MoO(P2O7) in Pnma, #62 was studied in r²SCAN+SOC, where its valence-band spin splitting Δv equals 0.00 meV, its spin-splitting parameter α of the valence band equals 0.00 eV Å, its spin-orbit-induced spin splitting in the conduction band equals 0.00 meV and its CB spin-splitting coefficient α equals 0.00 eV Å. Within HSE06, NbVO5 in P4/nmm, #129 is found to have a theoretical bandgap of 3.1 eV. VS2 in R-3m, #166 was studied in r²SCAN+rVV10, where its volume-specific absorption cross-section σ_abs/V of a small sphere in H₂O (400–700 nm) equals 16 μm²/μm³ and its volume-specific absorption cross-section σ_abs/V of a small sphere in H₂O (700–1350 nm) equals 5.3 μm²/μm³. C22H22O4 in P-1 was studied in HSE06, where its theoretical smallest valence-to-conduction band separation at the same k-point equals 3.17 eV and its theoretical energy gap including spin-orbit interaction equals 2.97 eV. YScNiCu in Amm2, #38 was studied in r²SCAN, where its ε2^inter(3 eV) equals 11 and its ε2^inter(5 eV) equals 6.1. Within r²SCAN, Ti3Fe2Pd2As4 in Pm is found to have a net spin moment of 0.4 μ_B/atom. Within r²SCAN+rVV10, C4H6N11NaO2 in C2/c, #15 is found to have a number of 2p electrons per carbon atom in filled states of 2.2, a centre of gravity of the occupied C 2p states with respect to the top of the valence band of -5.97 eV, a number of 2p electrons per oxygen atom in filled states of 5.1, a centre of gravity of the occupied O 2p states with respect to the top of the valence band of -3.79 eV, a number of 2p electrons per nitrogen atom in filled states of 3.2 and a centre of gravity of the occupied N 2p states with respect to the top of the valence band of -4.45 eV. Within r²SCAN, La2ScPd4Al3 in P-4m2, #115 is found to have a hyperbolic bandwidth of 0.00 eV and an interband ε2 averaged over 800–2500 nm of 41. Within r²SCAN+U, CrAm2SbO7 in Imma, #74 is found to have an avg. Bader vol. (Cr) of 8.2 Å³, an avg. Bader vol. (Am) of 17.0 Å³, an avg. Bader vol. (Sb) of 9.1 Å³ and an avg. Bader vol. (O) of 12.6 Å³. Ba2Ti3O8 in C2/m, #12 was studied in HSE06, where its theoretical bandgap equals 4.3 eV. Within HSE06, CsPmSiO4 in P21/m, #11 (remark: 4f levels left out) is found to have a theoretical bandgap of 6.2 eV. Within r²SCAN+U+rVV10, CsPbMn2Cl8 in P-3, #147 is found to have a centre of gravity of the occupied Mn 3d states with respect to the top of the valence band of -2.69 eV, a number of 3p electrons per chlorine atom in filled states of 5.5 and a centre of gravity of the occupied Cl 3p states with respect to the top of the valence band of -2.03 eV. Sb3SeBr4Cl3 in P3m1, #156 was studied in r²SCAN+rVV10, where its centre of gravity of the occupied Br 4p states with respect to the top of the valence band equals -2.19 eV, its number of 3p electrons per chlorine atom in filled states equals 5.4 and its centre of gravity of the occupied Cl 3p states with respect to the top of the valence band equals -2.82 eV. Pd3Zn2 in P4/mmm, #123 was studied in r²SCAN, where its interband ε2 averaged over 800–2500 nm equals 31. AgCuGeSe3 in Cc, #9 was studied in r²SCAN shifted to the HSE06 gap, where its RI at 589 nm (close to the ab-plane normal) equals 2.62, its nb(589 nm) equals 3.13 and its refractive index at 589 nm for light polarized at 9° to a equals 3.12. Na3Cr4F12 in R-3, #148 was studied in r²SCAN+U, where its ab-plane hole mass equals 3.8 m0 and its effective hole mass along the crystallographic c axis equals 4.3 m0.